Calculated properties

Task: estimate the HSE06 result for ZnH6C5O4 (P2/c).
Answer: calculated least direct gap 6.85 eV

Task: estimate the r2SCAN+rVV10 result for LaIn3S6 (P2_1/m).
Answer: density 5.03 g/cm³, energy above competing phases 18 meV/atom and cohesive energy 4.25 eV/atom
In the lab, LaIn3S6 (orthorhombic, Pbam) shows a density of 4.1 g/cm³ (directly measured density).

Q: What does G0W0@r2SCAN give for Ba2CaTi3O9 (P4/mmm)?
A: The calculated band gap by G0W0 is 3.50 eV.

Q: What does r²SCAN give for ScAlCO (P6_3mc)?
A: The static dielectric constant is 19.

Task: estimate the r2SCANh result for LuBi15O24 (P1).
Answer: magnetic moment 0.0 μB per atom

Q: What does r2SCAN's harmonic phonons give for MnAlSi (I4mm)?
A: The zero-point shift of the gap at a fixed lattice, with r2SCAN's phonons is -88 meV and the shift of the gap at 300 K at a fixed lattice, with r2SCAN's phonons is -118 meV.

Q: What does RPA, on RPBE's structures give for a NdOs2GeC(110) slab (Cmcm)?
A: The adsorption energy of CO in the RPA is -2.41 eV.

Q: What does r²SCAN give for CrTiSe4 (P2/m)?
A: The magnetic moment is 0.4 μB per atom.

Q: What does r²SCAN give for LuBiO4 (P2/c)?
A: The shear modulus is 31 GPa and the Young's modulus is 87 GPa.

Task: estimate the r²SCAN result for the neutral point defect V_C in ThHfNb2C4 (P2/m).
Answer: change of the net moment by a vacancy 0.00 μB

Task: estimate the r2SCAN+rVV10 result for Co2SnAs (P2_1/c).
Answer: formation energy -0.1 eV per atom

Task: estimate the r2SCAN+rVV10 result for FeIr4 (I4/m).
Answer: density 19.94 g/cm³, energy above competing phases 4 meV/atom, cohesive energy 7.13 eV/atom and states at Fermi level 0.73 per eV per atom

Task: estimate the r²SCAN result for chalcopyrite TlCuSe2.
Answer: calculated band gap 0.0 eV

Task: estimate the PBEsol result for hexagonal V2N.
Answer: bulk modulus 290 GPa

Q: What does r2SCAN+rVV10 give for CuMgInTe3 (C222_1)?
A: The volume is 31 Å³ per atom.

Q: What does r²SCAN give for the (013) surface of Ba3Pt4As4 (Immm) (remark: perhaps lowered by a distortion)?
A: The surface energy is 0.6 J/m².